Q: What does r2SCAN+rVV10 give for RbAgLa2Br8 (P2/m)?
A: The hole mass 3° off [101] is 0.74 m_e and the hole mass 3° off [10−1] is 18 m_e.

Task: estimate the r2SCAN+rVV10 result for CsAt2 (I4/mmm, no. 139).
Answer: mh (∥ ab) 4.4 m_e and hole effective mass along c 0.32 m_e

Task: estimate the r2SCAN result for PbPu(AsO4)2 (C2/m).
Answer: b-axis hole effective mass 2.1 m_e and valence-band hole effective mass at an angle of 4° to the reciprocal axis a* 25 m_e

Q: What does r2SCAN give for NaBeGaCl4 (P21/m)?
A: The effective mass of holes along c* is 0.83 m_e, the b-axis hole effective mass is 1.5 m_e and the hole effective mass along the a axis is 1.8 m_e.

Q: What does r2SCAN+rVV10 give for C36H28N2NiO2 (P-1)?
A: The hole effective mass along c is 3.3 m_e and the mh* (14° from b) is 20 m_e.

Q: What does r2SCAN+U give for ludwigite-type MgFe2O5B?
A: The hole effective mass along c is 13 m_e and the hole effective mass along the a axis is 26 m_e.

Q: What does r2SCAN+rVV10 give for HgCaBaP2 (Cmc2_1, no. 36)?
A: The hole effective mass along the a axis is 0.17 m_e, the b-axis hole effective mass is 0.51 m_e and the hole effective mass along c is 1.0 m_e.

Task: estimate the r2SCAN+U result for SrMoF6 (P-1).
Answer: hole mass 2° off [101] 35 m_e

Task: estimate the r2SCAN+rVV10 result for CaAs2S4 (P1, no. 1).
Answer: hole mass 5° off [101] 0.77 m_e, hole effective mass at 16° from the normal to the ac plane 2.3 m_e and hole mass 16° off [10−1] 4.0 m_e

Q: What does r2SCAN+rVV10 give for CsRbGeOS2 (C2/m)?
A: The b-axis hole effective mass is 1.6 m_e, the effective mass of holes at 19° to the ab-plane normal is 7.2 m_e and the hole effective mass at 19 degrees from the crystallographic a direction is 11 m_e.

Task: estimate the r2SCAN+rVV10 result for C13H9ClN4OS (P-1).
Answer: hole effective mass at 19 degrees from the crystallographic a direction 11 m_e and hole effective mass at 20° from the normal to the ac plane 24 m_e

Q: What does r2SCAN give for CuBi2AgO2S2 (P-4m2, no. 115)?
A: The mh (∥ ab) is 0.65 m_e and the hole effective mass along c is 2.0 m_e.

Q: What does r2SCAN+U give for Mn6O7F5 (P1, no. 1)?
A: The mh* (11° from b) is 1.2 m_e and the valence-band hole effective mass at an angle of 11° to the reciprocal axis a* is 2.2 m_e.

Task: estimate the r2SCAN result for OsAcLiH6 (P-6m2, no. 187).
Answer: mh (∥ ab) 4.3 m_e and hole effective mass along c 1.1 m_e

Task: estimate the r2SCAN result for PuHgLiO5 (C2/c, no. 15).
Answer: b-axis hole effective mass 1.8 m_e, valence-band hole effective mass at an angle of 13° to the reciprocal axis a* 5.5 m_e and hole mass 13° off the c-axis 8.0 m_e

Q: What does r2SCAN+rVV10 give for C11H18N6 (P-1, no. 2)?
A: The hole effective mass at 6 degrees from the crystallographic a direction is 2.1 m_e and the b-axis hole effective mass is 5.6 m_e.

Task: estimate the r2SCAN+rVV10 result for CuRe2N4H12O8 (P-1, no. 2).
Answer: effective mass of holes in the [01−1] direction 2.8 m_e

Q: What does r2SCAN give for baddeleyite-type HfO2?
A: The b-axis hole effective mass is 1.5 m_e, the hole effective mass along c is 2.2 m_e and the hole effective mass perpendicular to the bc plane is 15 m_e.

Q: What does r2SCAN+rVV10 give for Rb4TeSe (P4/mmm)?
A: The mh (∥ ab) is 7.0 m_e and the hole effective mass along c is 8.4 m_e.

Q: What does r2SCAN give for GdBi2O4At (P4/mmm)?
A: The mh (∥ ab) is 0.35 m_e.

Q: What does r2SCAN give for Zr2ThCa3N6 (C2/m, no. 12)?
A: The valence-band hole effective mass at an angle of 3° to the reciprocal axis a* is 0.79 m_e, the hole mass 3° off the c-axis is 0.96 m_e and the b-axis hole effective mass is 1.5 m_e.

Task: estimate the r2SCAN result for Ag2TmDySe4 (Cmm2, no. 35).
Answer: hole effective mass along c 0.57 m_e, hole effective mass along the a axis 0.58 m_e and b-axis hole effective mass 0.58 m_e

Q: What does r2SCAN+U give for V2CrRbO7 (P2/c, no. 13)?
A: The hole effective mass along c is 7.7 m_e and the b-axis hole effective mass is 9.4 m_e.

Q: What does r2SCAN give for Cs2CO3 (P21/c)?
A: The hole mass 7° off [10−1] is 14 m_e.

Q: What does r2SCAN give for SnSiF6 (C2/c)?
A: The hole effective mass at 3 degrees from the crystallographic a direction is 1.4 m_e, the effective mass of holes at 3° to the ab-plane normal is 8.2 m_e and the b-axis hole effective mass is 11 m_e.

Task: estimate the r2SCAN+rVV10 result for Bi2Pb3Po2S4 (R-3m, no. 166).
Answer: mh (∥ ab) 0.17 m_e and hole effective mass along c 0.21 m_e

Task: estimate the r2SCAN result for MgZn2(AsO4)2 (P21/c).
Answer: b-axis hole effective mass 2.6 m_e, hole mass 14° off [10−1] 5.4 m_e and hole mass 18° off [101] 14 m_e

Task: estimate the r2SCAN+rVV10 result for SrPbGeS4 (P21/m).
Answer: b-axis hole effective mass 0.69 m_e, hole mass 5° off [101] 1.8 m_e and hole mass 6° off [10−1] 2.2 m_e

Q: What does r2SCAN give for LuSr2SbO6 (R-3, no. 148)?
A: The mh (∥ ab) is 2.0 m_e and the hole effective mass along c is 1.4 m_e.

Task: estimate the r2SCAN+rVV10 result for Nd2BaS4 (Pnma, no. 62).
Answer: hole effective mass along the a axis 0.59 m_e, b-axis hole effective mass 1.6 m_e and hole effective mass along c 2.0 m_e

Task: estimate the r2SCAN result for Ag3K4O6 (C2/m, no. 12).
Answer: hole effective mass along c 1.3 m_e and b-axis hole effective mass 19 m_e

Q: What does r2SCAN give for KCrSe2O8 (C2/m, no. 12)?
A: The hole effective mass along the a axis is 3.7 m_e and the b-axis hole effective mass is 8.5 m_e.